## a-SiO2 (4.1 OH/nm²), reaction Mo(CO)6 → Mo(CO)5* + CO at a full inhibitor layer of 2,2,6,6-tetramethyl-3,5-heptanedione (enol) (bound by Hthd + OH* → C11H19O2* + H2O; 1.4 per nm²), less one molecule per cell,, in-plane cell area 1.45 nm², pressure of the gas 10 Pa
transition-state theory on HSE06-D3(BJ)//r²SCAN+rVV10 results
remark: not checked against measurements; one patch of a glass that a learned potential made; the slab has a lower form; with estimated vibrations
Arrhenius activation energy for product desorption into the gas phase at 250 °C: 0.22 eV
log10(k_des/s⁻¹) of the gaseous product at 250 °C: 11.4

## amorphous Si3N4 with 4.3 NH2 and 4.3 NH per 100 Å² of surface, reaction N-H* + MoOF4 → N-MoOF3* + HF, in-plane cell area 1.16 nm², pressure of the gas 10 Pa
transition-state theory on rev-vdW-DF2//r²SCAN+rVV10 results
remark: not checked against measurements; its edge-sharing tetrahedra may be unusually reactive; one patch of a glass that a learned potential made; the slab has a lower form; with estimated vibrations
Arrhenius activation energy for product desorption into the gas phase at 250 °C: 0.43 eV
log10(k_des/s⁻¹) of the gaseous product at 250 °C: 10.2